gaseous Zr(NH2)2, name: diamidozirconium by CCSD(T)//ωB97X-D3(BJ) (remark: not checked against measurements) => anion VDE 0.71 eV
gaseous IrCl3Br, name: bromotrichloroiridium by ωB97M-V//ωB97X-D3(BJ) (remark: not checked against measurements) => anion VDE 4.91 eV
gaseous (SiCl3)2O, name: hexachlorodisiloxane by B2GP-PLYP-D3(BJ)//ωB97X-D3(BJ) (remark: not checked against measurements) => anion VDE 3.02 eV
gaseous AlF3(PMe3), name: trifluoro(trimethylphosphine)aluminium by PBE0-D3(BJ)//ωB97X-D3(BJ) (remark: not checked against measurements; the ion is at best metastable) => vertical detachment energy (VDE) of the anion as a loosely bound fragment complex 2.55 eV
gaseous Rh(CNMe), name: (methyl isocyanide)rhodium by B2GP-PLYP-D3(BJ)//ωB97X-D3(BJ) (remark: not checked against measurements; an electronic state is unsure) => anion VDE 1.58 eV
gaseous GeF(dmamp), name: (1-dimethylamino-2-methyl-2-propoxo)fluorogermanium by PBE0-D3(BJ)//ωB97X-D3(BJ) (remark: not checked against measurements; the ion is at best metastable) => vertical detachment energy of the rearranged anion 0.91 eV
gaseous HfF4(thf), name: tetrafluoro(tetrahydrofuran)hafnium by PBE0-D3(BJ)//ωB97X-D3(BJ) (remark: not checked against measurements; the ion is at best metastable) => anion VDE 1.76 eV
gaseous CF2, name: difluorocarbene by r²SCAN-D4//ωB97X-D3(BJ) (remark: not checked against measurements) => anion VDE 0.93 eV